CO2 adsorbed on the Mo(110) surface precovered with 5.3 × 10^14 C atoms/cm², lateral cell area: 1.12 nm² by optB88-vdW//rev-vdW-DF2 (remark: the same calculation in rev-vdW-DF2 missed its lab check on clean surfaces; the surface itself rearranges; the layer has a lower arrangement that the search missed) -> adsorption energy, with more negative values meaning stronger binding -2.27 eV, adsorption energy difference from the bare surface (positive if weaker) -0.72 eV
low-density a-InGaZnO4 (ρ = 5.53 g/cm³), In atom (with a share of the trapped electrons; neighbours O at 2.09, 2.23, 2.38 and 2.40 Å; nearest metal Zn at 2.65 Å; 1.89 Å from the defect) at an O vacancy (charge 0; the missing O was bonded to 1 In, 1 Ga and 2 Zn; nearest metals In at 1.9 Å, Zn at 2.0 Å, Zn at 2.2 Å, Ga at 2.3 Å and Zn at 3.6 Å) by r²SCAN ΔSCF (remark: not checked against measurements; a learned potential made the glass) -> ΔEB(In 3d) with respect to the pristine-film In average -0.58 eV
fluorosilicate glass (SiOF) with 7% F (modelled as Si36F8O68), one Cl2 molecule, at one cell's bottleneck, in a ring of 9 Si and 9 O atoms, centred 2.36 Å from the nearest atom of the undisturbed glass, closest contact Cl to O 2.72 Å, at the transition state by r²SCAN+rVV10 (remark: the glass is a bond-switching model) -> maximum guest harmonic frequency in the frozen-host approximation 560 1/cm, 2nd highest harmonic frequency of the guest (host atoms fixed) 210 1/cm, 3rd highest harmonic vibrational wavenumber of the guest in the rigid glass 180 1/cm, harmonic vibrational frequency of the guest's 4th highest mode with the glass atoms frozen 130 1/cm, harmonic vibrational frequency of the guest's 5th highest mode with the glass atoms frozen 120 1/cm
clean W(110) surface, O atom (in C6H5CoO; bonded to C, and to 2 W of the surface) of reacted CoCp(CO)2 (split into C6H5CoO (on W) and CO (on W)), adsorbed at a surface density of 0.88 × 10¹⁴ per cm² by RPBE ΔSCF on r²SCAN+rVV10 geometries (remark: not checked against measurements; other products may be lower) -> core-level O 1s binding-energy shift (relative to O bonded to C in gaseous CoCp(CO)2, after adding the adsorbate-free surface's work function) -2.91 eV
methylated amorphous SiO2 (a model of SiOCH), with 2.8 Si-CH3 and 1.4 OH per nm², reaction C-H* + RuO4 → C-(RuO4·H)* at a full inhibitor layer of (dimethylamino)trimethylsilane (bound by SiMe3(NMe2) + H* → SiC3H9* + C2H7N; 0.7 per nm²), 1.45 nm² cell by r²SCAN+rVV10 (remark: not checked against measurements; one patch of a glass that a learned potential made; the slab may have a lower form) -> transition-state energy relative to the separated reactants 0.78 eV, ETS − EIS, with the adsorbed state as initial state (IS) 1.38 eV, shift of the transition-state energy by the inhibitor, inhibited less uninhibited surface, each at its best site 0.00 eV, ΔE_rxn (separated reactants → adsorbed products) -0.91 eV
gas-phase reaction Ti(nPr)(NMe2)3 → Ti(NMe2)3 + nPr by a collision-limit estimate on r²SCAN-D4//PBE0-D3(BJ) (remark: not checked against measurements) -> upper-bound log10 k(p→∞) at 200 °C, with k in s⁻¹ -7.0, upper-bound log10 k(p→∞) at 300 °C, with k in s⁻¹ -2.3, upper-bound log10 k(p→∞) at 400 °C, with k in s⁻¹ 1.0
glassy Si4O5N2, one Cl2 molecule, lowest-energy interstitial site of one cell, centre 2.42 Å from the nearest pristine host atom, shortest contact with the host Cl···O 2.84 Å by rev-vdW-DF2 on r²SCAN+rVV10 geometries (remark: not checked against measurements; a learned potential made the glass; for the intact gas, which may also react with the glass) -> solution energy E_sol (gas-phase reference, negative = bound) -0.01 eV
amorphous In-Ga-Zn oxide (In:Ga:Zn = 2:1:1), O atom (bonded to 1 In and 2 Ga; 3.49 Å from the defect) at an O vacancy holding one H (charge +1; as H on metal; the missing O was bonded to 1 In and 2 Ga; nearest metals Ga at 1.8 Å, In at 2.0 Å, Ga at 2.7 Å, Zn at 3.2 Å and In at 3.3 Å) by LAK on r²SCAN geometries (remark: such values missed their lab check; a learned potential made the glass) -> ¹⁷O QCC (C_Q) 4.37 MHz
gaseous GeCl3(OSiMe3), name: trichloro(trimethylsiloxy)germane by ωB97X-D3(BJ) -> min. Ge-Cl distance (centre to ligand) 2.109 angstrom, longest center-to-ligand Ge–Cl distance 2.123 angstrom, Ge–O separation 1.720 angstrom, Cl-Ge-Cl bond angle (min.) 108 degrees, θ_max(Cl–Ge–Cl) 109 degrees, minimum Cl-Ge-O angle 109 degrees
zinc blende GeSi, cobalt on the silicon site by HSE (remark: less sure for a partly filled d or f shell; this method missed its lab check) -> (1-/0) charge transition level above the VBM 0.36 eV, (1-/0) charge transition level below the CBM 0.73 eV, (2-/1-) charge transition level above the VBM 0.79 eV, (2-/1-) charge transition level below the CBM 0.30 eV
gas-phase ion-pair formation e⁻ + GaMe(O2CH) → GaMe⁺ + O2CH⁻ + e⁻ by B2GP-PLYP-D3(BJ)//ωB97X-D3(BJ) (remark: not checked against measurements) -> minimum energy thermochemically required for the reaction at 0 K 7.48 eV
atom of bromine adsorbed on OH- and H-functionalized Si(100)-2×1 (one of each on every dimer, OH groups aligned on the same side of the row), adsorbate surface density 0.85 × 10¹⁸ m⁻² by HSE06-D3//r²SCAN+rVV10 (remark: not checked against measurements; the program warned about an electronic state; a self-trapped state could be lower; the gap nearly closes, so it's sensitive to the cell and method) -> Ead (negative values indicate attraction to the surface) -1.24 eV, ΔE_ads relative to ½ Br2(g) -0.09 eV